First-principles data

According to HSE12, a (110)-oriented surface of Zn2OS (I-42d) (slab thickness = 8.7 Å) has an electron affinity (EA) of 3.59 eV.
At the r²SCAN+rVV10 level, Te substituting for Hf in 1T-HfSe2 (P-3m1) (11.1% Te) shows a unit-cell edge length a of 3.781 Å, a c-axis length of 6.195 Å, a doped-site bond distance d_avg, averaged over the 6 nearest neighbours of 2.758 Å and a ΔV/V (per-atom volumes) of 1.366 %.